Relaxed structures from a DFT study of WC (P-6m2); WC-type structure, in biaxial tension in (11-20)

They can include metastable forms, forms that only their symmetry keeps from distorting, and reference structures, such as a clean host or a free molecule. Many lattices were held, and may come from another functional.

The crystal (WC), relaxed in r2SCAN with its biaxial tensile strain held at 0.8% and its other strains free:
{"group": "Amm2", "cell": {"a": 2.858, "b": 2.899, "c": 5.084}, "sites": [["C", "2b", 0.5, 0, 0.667], ["W", "2a", 0, 0, 0.9997]]}

The crystal (WC), relaxed in r2SCAN with its biaxial tensile strain held at 2% and its other strains free:
{"group": "Amm2", "cell": {"a": 2.892, "b": 2.883, "c": 5.144}, "sites": [["C", "2b", 0.5, 0, 0.6673], ["W", "2a", 0, 0, 0.9994]]}

The crystal (WC), relaxed in r2SCAN with its biaxial tensile strain held at 4% and its other strains free:
{"group": "Amm2", "cell": {"a": 2.949, "b": 2.859, "c": 5.245}, "sites": [["C", "2b", 0.5, 0, 0.6672], ["W", "2a", 0, 0, 0.9995]]}

The crystal (WC), relaxed in r2SCAN with its biaxial tensile strain held at 6% and its other strains free:
{"group": "Amm2", "cell": {"a": 3.006, "b": 2.839, "c": 5.346}, "sites": [["C", "2b", 0.5, 0, 0.6667], ["W", "2a", 0, 0, 0]]}

The crystal (WC), relaxed in r2SCAN with its biaxial tensile strain held at 8% and its other strains free:
{"group": "Amm2", "cell": {"a": 3.062, "b": 2.822, "c": 5.447}, "sites": [["C", "2b", 0.5, 0, 0.6654], ["W", "2a", 0, 0, 0.0013]]}

The crystal (WC), relaxed in r2SCAN with its biaxial tensile strain held at 10% and its other strains free:
{"group": "Amm2", "cell": {"a": 3.119, "b": 2.806, "c": 5.548}, "sites": [["C", "2b", 0.5, 0, 0.6631], ["W", "2a", 0, 0, 0.0035]]}

The crystal (WC), relaxed in r2SCAN with its biaxial tensile strain held at 12% and its other strains free:
{"group": "Amm2", "cell": {"a": 3.176, "b": 2.79, "c": 5.649}, "sites": [["C", "2b", 0.5, 0, 0.6598], ["W", "2a", 0, 0, 0.0069]]}

The crystal (WC), relaxed in r2SCAN with its biaxial tensile strain held at 16% and its other strains free:
{"group": "Amm2", "cell": {"a": 3.289, "b": 2.76, "c": 5.85}, "sites": [["C", "2b", 0.5, 0, 0.6491], ["W", "2a", 0, 0, 0.0176]]}

The crystal (WC), relaxed in r2SCAN with its biaxial tensile strain held at 18% and its other strains free:
{"group": "Amm2", "cell": {"a": 3.346, "b": 2.735, "c": 5.951}, "sites": [["C", "2b", 0.5, 0, 0.6241], ["W", "2a", 0, 0, 0.0425]]}

The crystal (WC), relaxed in r2SCAN with its biaxial tensile strain held at 14% and its other strains free:
{"group": "Amm2", "cell": {"a": 3.233, "b": 2.775, "c": 5.749}, "sites": [["C", "2b", 0.5, 0, 0.6554], ["W", "2a", 0, 0, 0.0113]]}

The crystal (WC), relaxed in PBEsol with its biaxial tensile strain held at 0.8% and its other strains free:
{"group": "Amm2", "cell": {"a": 2.851, "b": 2.886, "c": 5.062}, "sites": [["C", "2b", 0.5, 0, 0.6671], ["W", "2a", 0, 0, 0.9996]]}

The crystal (WC), relaxed in PBEsol with its biaxial tensile strain held at 2% and its other strains free:
{"group": "Amm2", "cell": {"a": 2.884, "b": 2.869, "c": 5.122}, "sites": [["C", "2b", 0.5, 0, 0.6675], ["W", "2a", 0, 0, 0.9992]]}

The crystal (WC), relaxed in PBEsol with its biaxial tensile strain held at 4% and its other strains free:
{"group": "Amm2", "cell": {"a": 2.941, "b": 2.844, "c": 5.223}, "sites": [["C", "2b", 0.5, 0, 0.6676], ["W", "2a", 0, 0, 0.9991]]}

The crystal (WC), relaxed in PBEsol with its biaxial tensile strain held at 6% and its other strains free:
{"group": "Amm2", "cell": {"a": 2.998, "b": 2.823, "c": 5.323}, "sites": [["C", "2b", 0.5, 0, 0.6673], ["W", "2a", 0, 0, 0.9994]]}

The crystal (WC), relaxed in PBEsol with its biaxial tensile strain held at 8% and its other strains free:
{"group": "Amm2", "cell": {"a": 3.054, "b": 2.806, "c": 5.424}, "sites": [["C", "2b", 0.5, 0, 0.6661], ["W", "2a", 0, 0, 0.0006]]}

The crystal (WC), relaxed in PBEsol with its biaxial tensile strain held at 10% and its other strains free:
{"group": "Amm2", "cell": {"a": 3.111, "b": 2.79, "c": 5.524}, "sites": [["C", "2b", 0.5, 0, 0.6642], ["W", "2a", 0, 0, 0.0025]]}

The crystal (WC), relaxed in PBEsol with its biaxial tensile strain held at 12% and its other strains free:
{"group": "Amm2", "cell": {"a": 3.167, "b": 2.775, "c": 5.625}, "sites": [["C", "2b", 0.5, 0, 0.6612], ["W", "2a", 0, 0, 0.0054]]}

The crystal (WC), relaxed in PBEsol with its biaxial tensile strain held at 16% and its other strains free:
{"group": "Amm2", "cell": {"a": 3.28, "b": 2.745, "c": 5.826}, "sites": [["C", "2b", 0.5, 0, 0.6504], ["W", "2a", 0, 0, 0.0162]]}

The crystal (WC), relaxed in PBEsol with its biaxial tensile strain held at 18% and its other strains free:
{"group": "Amm2", "cell": {"a": 3.337, "b": 2.723, "c": 5.926}, "sites": [["C", "2b", 0.5, 0, 0.6276], ["W", "2a", 0, 0, 0.0391]]}

The crystal (WC), relaxed in PBEsol with its biaxial tensile strain held at 14% and its other strains free:
{"group": "Amm2", "cell": {"a": 3.224, "b": 2.759, "c": 5.725}, "sites": [["C", "2b", 0.5, 0, 0.6567], ["W", "2a", 0, 0, 0.01]]}

The crystal (WC), relaxed in RPBE with its biaxial tensile strain held at 0.8% and its other strains free:
{"group": "Amm2", "cell": {"a": 2.88, "b": 2.921, "c": 5.122}, "sites": [["C", "2b", 0.5, 0, 0.667], ["W", "2a", 0, 0, 0.9996]]}

The crystal (WC), relaxed in RPBE with its biaxial tensile strain held at 2% and its other strains free:
{"group": "Amm2", "cell": {"a": 2.914, "b": 2.904, "c": 5.183}, "sites": [["C", "2b", 0.5, 0, 0.6673], ["W", "2a", 0, 0, 0.9993]]}

The crystal (WC), relaxed in RPBE with its biaxial tensile strain held at 4% and its other strains free:
{"group": "Amm2", "cell": {"a": 2.971, "b": 2.88, "c": 5.284}, "sites": [["C", "2b", 0.5, 0, 0.6673], ["W", "2a", 0, 0, 0.9994]]}

The crystal (WC), relaxed in RPBE with its biaxial tensile strain held at 6% and its other strains free:
{"group": "Amm2", "cell": {"a": 3.029, "b": 2.86, "c": 5.386}, "sites": [["C", "2b", 0.5, 0, 0.6668], ["W", "2a", 0, 0, 0.9999]]}

The crystal (WC), relaxed in RPBE with its biaxial tensile strain held at 8% and its other strains free:
{"group": "Amm2", "cell": {"a": 3.086, "b": 2.843, "c": 5.487}, "sites": [["C", "2b", 0.5, 0, 0.6654], ["W", "2a", 0, 0, 0.0013]]}

The crystal (WC), relaxed in RPBE with its biaxial tensile strain held at 10% and its other strains free:
{"group": "Amm2", "cell": {"a": 3.143, "b": 2.827, "c": 5.589}, "sites": [["C", "2b", 0.5, 0, 0.6631], ["W", "2a", 0, 0, 0.0036]]}

The crystal (WC), relaxed in RPBE with its biaxial tensile strain held at 12% and its other strains free:
{"group": "Amm2", "cell": {"a": 3.2, "b": 2.812, "c": 5.691}, "sites": [["C", "2b", 0.5, 0, 0.6598], ["W", "2a", 0, 0, 0.0069]]}

The crystal (WC), relaxed in RPBE with its biaxial tensile strain held at 16% and its other strains free:
{"group": "Amm2", "cell": {"a": 3.314, "b": 2.781, "c": 5.894}, "sites": [["C", "2b", 0.5, 0, 0.646], ["W", "2a", 0, 0, 0.0206]]}

The crystal (WC), relaxed in RPBE with its biaxial tensile strain held at 14% and its other strains free:
{"group": "Amm2", "cell": {"a": 3.257, "b": 2.797, "c": 5.792}, "sites": [["C", "2b", 0.5, 0, 0.6546], ["W", "2a", 0, 0, 0.012]]}

The crystal (WC), relaxed in RPBE with its biaxial tensile strain held at 14.5% and its other strains free:
{"group": "Amm2", "cell": {"a": 3.271, "b": 2.794, "c": 5.818}, "sites": [["C", "2b", 0.5, 0, 0.653], ["W", "2a", 0, 0, 0.0136]]}

The crystal (WC), relaxed in RPBE with its biaxial tensile strain held at 15% and its other strains free:
{"group": "Amm2", "cell": {"a": 3.286, "b": 2.79, "c": 5.843}, "sites": [["C", "2b", 0.5, 0, 0.6511], ["W", "2a", 0, 0, 0.0155]]}
